First-principles data

r2SCAN+rVV10 predicts that molybdenum ditelluride (MoTe₂) (P-6m2) has an a-axis lattice constant of 3.537 angstrom, a lattice parameter c of 7.830 angstrom, a density ρ of 6.873 g/cm3, an average nearest-neighbor distance ⟨dNN⟩ of 2.720 angstrom and an average bond length from Mo to its 6 closest atoms of 2.720 angstrom. Experiment gives MoTe2 (hexagonal, P63/mmc) a density of 7.78 g/cm³ (powder, theoretical density from lattice constants).
r2SCAN gives BaSb (P-62m) an a-axis lattice constant of 9.322 angstrom, a lattice parameter c of 6.974 angstrom, a density ρ of 4.918 g/cm3 and an average nearest-neighbor distance ⟨dNN⟩ of 3.231 angstrom.
r2SCAN gives BaPt3Cu2 (P6/mmm) an a-axis lattice constant of 5.517 angstrom, a lattice parameter c of 4.105 angstrom, a density ρ of 13.04 g/cm3 and an average nearest-neighbor distance ⟨dNN⟩ of 2.696 angstrom.
HSE06 gives CuAlSnTe₄ (I-4) an a-axis lattice constant of 6.082 angstrom, a lattice parameter c of 12.04 angstrom, a density ρ of 5.368 g/cm3 and an average nearest-neighbor distance ⟨dNN⟩ of 2.645 angstrom.
r2SCAN gives Ti₃Au (P4/mmm) (under biaxial strain of +2% in the (001) plane) an a-axis lattice constant of 3.020 angstrom, a lattice parameter c of 7.489 angstrom, a density ρ of 8.277 g/cm3, an average nearest-neighbor distance ⟨dNN⟩ of 2.836 angstrom, a distance from gold to the closest atom in its first coordination shell of 2.848 angstrom and a longest Au–X distance (X = first-shell neighbor) of 3.020 angstrom.
r2SCAN predicts that Au₂Al₂Se₃Te (C2) (at 2 GPa) has an a-axis lattice constant of 12.44 angstrom, a lattice parameter b of 5.998 angstrom, a lattice parameter c of 5.984 angstrom, a density ρ of 6.846 g/cm3, an average nearest-neighbor distance ⟨dNN⟩ of 2.443 angstrom and a distance from selenium to the closest atom in its first coordination shell of 2.378 angstrom.
r2SCAN predicts that SrAl₂Ge₂O₈ (P-3) has an a-axis lattice constant of 5.314 angstrom, a lattice parameter c of 7.766 angstrom, a density ρ of 3.627 g/cm3, an average nearest-neighbor distance ⟨dNN⟩ of 1.796 angstrom and an average bond length from Al to its 4 closest atoms of 1.752 angstrom.
r2SCAN predicts that CsSrH₂F (P4/mmm) (under biaxial strain of +2% in the (001) plane) has an a-axis lattice constant of 4.943 angstrom, a lattice parameter c of 4.742 angstrom, a density ρ of 3.461 g/cm3, an average nearest-neighbor distance ⟨dNN⟩ of 2.622 angstrom, a distance from fluorine to the closest atom in its first coordination shell of 2.371 angstrom and a longest F–X distance (X = first-shell neighbor) of 2.371 angstrom.